Simulation summary

formula; case; theory; remark; result
an isolated pair of neutral Si and Tl atoms; lowest electronic state found, the interaction energy over the bare nuclei's repulsion; scalar-relativistic r²SCAN; not checked against measurements; "screening function (0.6 Å apart) 0.0342; screening function (0.7 Å apart) 0.0240; screening function (0.8 Å apart) 0.0171; screening function (0.9 Å apart) 0.0120"
isolated system of one neutral indium atom and one neutral rhenium atom; pair potential normalized to the Coulomb repulsion of the bare nuclei, lowest electronic state obtained; scalar-relativistic r²SCAN; "not checked against measurements; lacks spin-orbit coupling, which matters here"; "screening function (1.8 Å apart) 0.000293; screening function (2 Å apart) 9.22e-05; screening function (2.2 Å apart) -4.1e-06; screening function (2.4 Å apart) -4.52e-05"
isolated system of one neutral bromine atom and one neutral bismuth atom; pair potential normalized to the Coulomb repulsion of the bare nuclei, lowest electronic state obtained; scalar-relativistic r²SCAN; "not checked against measurements; lacks spin-orbit coupling, which matters here"; "screening function (1.1 Å apart) 0.00449; screening function (1.2 Å apart) 0.00325; screening function (1.3 Å apart) 0.00236; screening function (1.4 Å apart) 0.00170; screening function (1.5 Å apart) 0.00121; screening function (1.6 Å apart) 0.000839"
isolated system of one neutral carbon atom and one neutral palladium atom; pair potential normalized to the Coulomb repulsion of the bare nuclei, lowest electronic state obtained; scalar-relativistic r²SCAN; not checked against measurements; "screening function (0.45 Å apart) 0.0872; screening function (0.5 Å apart) 0.0723; screening function (0.6 Å apart) 0.0492; screening function (0.7 Å apart) 0.0316; screening function (0.8 Å apart) 0.0198; screening function (0.9 Å apart) 0.0122"
isolated system of one neutral chromium atom and one neutral selenium atom; pair potential normalized to the Coulomb repulsion of the bare nuclei, lowest electronic state obtained; scalar-relativistic r²SCAN; not checked against measurements; "screening function (0.6 Å apart) 0.0381; screening function (0.7 Å apart) 0.0270; screening function (0.8 Å apart) 0.0192; screening function (0.9 Å apart) 0.0134; screening function (1 Å apart) 0.00933; screening function (1.1 Å apart) 0.00647"
isolated system of one neutral boron atom and one neutral cobalt atom; pair potential normalized to the Coulomb repulsion of the bare nuclei, lowest electronic state obtained; scalar-relativistic r²SCAN; "not checked against measurements; r2SCAN's free Co atom has a configuration that isn't the lowest in CCSD(T)"; "screening function (0.6 Å apart) 0.0490; screening function (0.7 Å apart) 0.0307; screening function (0.8 Å apart) 0.0189; screening function (0.9 Å apart) 0.0114; screening function (1 Å apart) 0.00658; screening function (1.1 Å apart) 0.00339"
isolated system of one neutral chromium atom and one neutral barium atom; pair potential normalized to the Coulomb repulsion of the bare nuclei, lowest electronic state obtained; scalar-relativistic r²SCAN; not checked against measurements; "screening function (1.3 Å apart) 0.00296; screening function (1.4 Å apart) 0.00207; screening function (1.5 Å apart) 0.00144; screening function (1.6 Å apart) 0.000990; screening function (1.8 Å apart) 0.000475; screening function (2 Å apart) 0.000213"
isolated system of one neutral palladium atom and one neutral cesium atom; pair potential normalized to the Coulomb repulsion of the bare nuclei, lowest electronic state obtained; scalar-relativistic r²SCAN; not checked against measurements; "screening function (1.4 Å apart) 0.00168; screening function (1.5 Å apart) 0.00112; screening function (1.6 Å apart) 0.000727; screening function (1.8 Å apart) 0.000251; screening function (2 Å apart) 2.16e-05; screening function (2.2 Å apart) -8.05e-05"
isolated system of one neutral fluorine atom and one neutral zirconium atom; pair potential normalized to the Coulomb repulsion of the bare nuclei, lowest electronic state obtained; scalar-relativistic r²SCAN; "not checked against measurements; r2SCAN's free Zr atom has a configuration that isn't the lowest in CCSD(T)"; "screening function (0.8 Å apart) 0.0209; screening function (0.9 Å apart) 0.0136; screening function (1 Å apart) 0.00880; screening function (1.1 Å apart) 0.00553; screening function (1.2 Å apart) 0.00318; screening function (1.3 Å apart) 0.00142"
isolated system of one neutral argon atom and one neutral tellurium atom; pair potential normalized to the Coulomb repulsion of the bare nuclei, lowest electronic state obtained; scalar-relativistic r²SCAN; not checked against measurements; "screening function (0.25 Å apart) 0.180; screening function (0.3 Å apart) 0.144; screening function (0.35 Å apart) 0.113; screening function (0.4 Å apart) 0.0908; screening function (0.45 Å apart) 0.0744; screening function (0.5 Å apart) 0.0621"
isolated system of one neutral technetium atom and one neutral cadmium atom; pair potential normalized to the Coulomb repulsion of the bare nuclei, lowest electronic state obtained; scalar-relativistic r²SCAN; "not checked against measurements; r2SCAN's free Tc atom has a configuration that isn't the lowest in CCSD(T)"; "screening function (1.8 Å apart) 0.000501; screening function (2 Å apart) 0.000220; screening function (2.2 Å apart) 7.21e-05; screening function (2.4 Å apart) -7.04e-06; screening function (2.6 Å apart) -4.07e-05"
isolated system of one neutral yttrium atom and one neutral lanthanum atom; pair potential normalized to the Coulomb repulsion of the bare nuclei, lowest electronic state obtained; scalar-relativistic r²SCAN; "not checked against measurements; r2SCAN's free La atom has a configuration that isn't the lowest in CCSD(T)"; "screening function (1.8 Å apart) 0.000555; screening function (2 Å apart) 0.000200; screening function (2.2 Å apart) -1.83e-06; screening function (2.4 Å apart) -9.07e-05"
isolated system of one neutral zinc atom and one neutral cadmium atom; pair potential normalized to the Coulomb repulsion of the bare nuclei, lowest electronic state obtained; scalar-relativistic r²SCAN; not checked against measurements; "screening function (0.35 Å apart) 0.101; screening function (0.4 Å apart) 0.0808; screening function (0.45 Å apart) 0.0657; screening function (0.5 Å apart) 0.0521; screening function (0.6 Å apart) 0.0331; screening function (0.7 Å apart) 0.0223"
isolated system of one neutral argon atom and one neutral zinc atom; pair potential normalized to the Coulomb repulsion of the bare nuclei, lowest electronic state obtained; scalar-relativistic r²SCAN; not checked against measurements; "screening function (1.1 Å apart) 0.00764; screening function (1.2 Å apart) 0.00559; screening function (1.3 Å apart) 0.00408; screening function (1.4 Å apart) 0.00298; screening function (1.5 Å apart) 0.00219; screening function (1.6 Å apart) 0.00163"
an isolated pair of neutral P and Xe atoms; lowest electronic state found, the interaction energy over the bare nuclei's repulsion; scalar-relativistic r²SCAN; not checked against measurements; "screening function (0.25 Å apart) 0.182; screening function (0.3 Å apart) 0.146; screening function (0.35 Å apart) 0.116; screening function (0.4 Å apart) 0.0933; screening function (0.45 Å apart) 0.0763; screening function (0.5 Å apart) 0.0636"
isolated system of one neutral potassium atom and one neutral yttrium atom; pair potential normalized to the Coulomb repulsion of the bare nuclei, lowest electronic state obtained; scalar-relativistic r²SCAN; not checked against measurements; "screening function (0.25 Å apart) 0.189; screening function (0.3 Å apart) 0.149; screening function (0.35 Å apart) 0.121; screening function (0.4 Å apart) 0.0974; screening function (0.45 Å apart) 0.0777; screening function (0.5 Å apart) 0.0632"
isolated system of one neutral fluorine atom and one neutral thallium atom; pair potential normalized to the Coulomb repulsion of the bare nuclei, lowest electronic state obtained; scalar-relativistic r²SCAN; not checked against measurements; "screening function (0.25 Å apart) 0.168; screening function (0.3 Å apart) 0.130; screening function (0.35 Å apart) 0.102; screening function (0.4 Å apart) 0.0818; screening function (0.45 Å apart) 0.0663; screening function (0.5 Å apart) 0.0539"
an isolated pair of neutral Si and Pt atoms; lowest electronic state found, the interaction energy over the bare nuclei's repulsion; scalar-relativistic r²SCAN; "not checked against measurements; lacks spin-orbit coupling, which matters here"; "screening function (1.5 Å apart) 0.000525; screening function (1.6 Å apart) 6.27e-05; screening function (1.8 Å apart) -0.000483; screening function (2 Å apart) -0.000710"
isolated system of one neutral tungsten atom and one neutral thallium atom; pair potential normalized to the Coulomb repulsion of the bare nuclei, lowest electronic state obtained; scalar-relativistic r²SCAN; not checked against measurements; "screening function (1 Å apart) 0.00393; screening function (1.1 Å apart) 0.00276"
an isolated pair of neutral K and Pd atoms; lowest electronic state found, the interaction energy over the bare nuclei's repulsion; scalar-relativistic r²SCAN; not checked against measurements; "screening function (0.6 Å apart) 0.0428; screening function (0.7 Å apart) 0.0295; screening function (0.8 Å apart) 0.0197; screening function (0.9 Å apart) 0.0133; screening function (1 Å apart) 0.00917; screening function (1.1 Å apart) 0.00639"
isolated system of one neutral magnesium atom and one neutral rhodium atom; pair potential normalized to the Coulomb repulsion of the bare nuclei, lowest electronic state obtained; scalar-relativistic r²SCAN; not checked against measurements; "screening function (0.2 Å apart) 0.255; screening function (0.25 Å apart) 0.195; screening function (0.3 Å apart) 0.153; screening function (0.35 Å apart) 0.124; screening function (0.4 Å apart) 0.102; screening function (0.45 Å apart) 0.0828"
an isolated pair of neutral Ge and Ag atoms; lowest electronic state found, the interaction energy over the bare nuclei's repulsion; scalar-relativistic r²SCAN; not checked against measurements; "screening function (1.3 Å apart) 0.00240; screening function (1.4 Å apart) 0.00159; screening function (1.5 Å apart) 0.00104; screening function (1.6 Å apart) 0.000644; screening function (1.8 Å apart) 0.000171; screening function (2 Å apart) -6.02e-05"
isolated system of one neutral beryllium atom and one neutral silicon atom; pair potential normalized to the Coulomb repulsion of the bare nuclei, lowest electronic state obtained; scalar-relativistic r²SCAN; not checked against measurements; "screening function (0.6 Å apart) 0.0828; screening function (0.7 Å apart) 0.0597; screening function (0.8 Å apart) 0.0447; screening function (0.9 Å apart) 0.0346; screening function (1 Å apart) 0.0273; screening function (1.1 Å apart) 0.0215"
isolated system of one neutral selenium atom and one neutral rhodium atom; pair potential normalized to the Coulomb repulsion of the bare nuclei, lowest electronic state obtained; scalar-relativistic r²SCAN; not checked against measurements; "screening function (0.7 Å apart) 0.0227; screening function (0.8 Å apart) 0.0160; screening function (0.9 Å apart) 0.0113; screening function (1 Å apart) 0.00779; screening function (1.1 Å apart) 0.00524; screening function (1.2 Å apart) 0.00347"
isolated system of one neutral beryllium atom and one neutral bismuth atom; pair potential normalized to the Coulomb repulsion of the bare nuclei, lowest electronic state obtained; scalar-relativistic r²SCAN; not checked against measurements; "screening function (0.15 Å apart) 0.299; screening function (0.2 Å apart) 0.223; screening function (0.25 Å apart) 0.174; screening function (0.3 Å apart) 0.138; screening function (0.35 Å apart) 0.111; screening function (0.4 Å apart) 0.0895"
an isolated pair of neutral Sr and Ba atoms; lowest electronic state found, the interaction energy over the bare nuclei's repulsion; scalar-relativistic r²SCAN; not checked against measurements; screening function (3.75 Å apart) -1.64e-05
isolated system of one neutral argon atom and one neutral bromine atom; pair potential normalized to the Coulomb repulsion of the bare nuclei, lowest electronic state obtained; scalar-relativistic r²SCAN; not checked against measurements; "screening function (1.1 Å apart) 0.0101; screening function (1.2 Å apart) 0.00732; screening function (1.3 Å apart) 0.00538; screening function (1.4 Å apart) 0.00403; screening function (1.5 Å apart) 0.00309; screening function (1.6 Å apart) 0.00235"
isolated system of one neutral platinum atom and one neutral bismuth atom; pair potential normalized to the Coulomb repulsion of the bare nuclei, lowest electronic state obtained; scalar-relativistic r²SCAN; "not checked against measurements; lacks spin-orbit coupling, which matters here"; "screening function (1.2 Å apart) 0.00212; screening function (1.3 Å apart) 0.00149; screening function (1.4 Å apart) 0.00103; screening function (1.5 Å apart) 0.000696; screening function (1.6 Å apart) 0.000450; screening function (1.8 Å apart) 0.000152"
isolated system of one neutral selenium atom and one neutral cesium atom; pair potential normalized to the Coulomb repulsion of the bare nuclei, lowest electronic state obtained; scalar-relativistic r²SCAN; not checked against measurements; "screening function (1.3 Å apart) 0.00356; screening function (1.4 Å apart) 0.00262; screening function (1.5 Å apart) 0.00191; screening function (1.6 Å apart) 0.00138; screening function (1.8 Å apart) 0.000680; screening function (2 Å apart) 0.000268"
isolated system of one neutral neon atom and one neutral yttrium atom; pair potential normalized to the Coulomb repulsion of the bare nuclei, lowest electronic state obtained; scalar-relativistic r²SCAN; not checked against measurements; "screening function (0.2 Å apart) 0.267; screening function (0.25 Å apart) 0.209; screening function (0.3 Å apart) 0.164; screening function (0.35 Å apart) 0.131; screening function (0.4 Å apart) 0.106; screening function (0.45 Å apart) 0.0872"
isolated system of one neutral molybdenum atom and one neutral mercury atom; pair potential normalized to the Coulomb repulsion of the bare nuclei, lowest electronic state obtained; scalar-relativistic r²SCAN; not checked against measurements; "screening function (2.6 Å apart) -5.04e-06; screening function (2.8 Å apart) -1.66e-05"
isolated system of one neutral beryllium atom and one neutral potassium atom; pair potential normalized to the Coulomb repulsion of the bare nuclei, lowest electronic state obtained; scalar-relativistic r²SCAN; not checked against measurements; "screening function (0.7 Å apart) 0.0653; screening function (0.8 Å apart) 0.0503; screening function (0.9 Å apart) 0.0376; screening function (1 Å apart) 0.0278; screening function (1.1 Å apart) 0.0207; screening function (1.2 Å apart) 0.0156"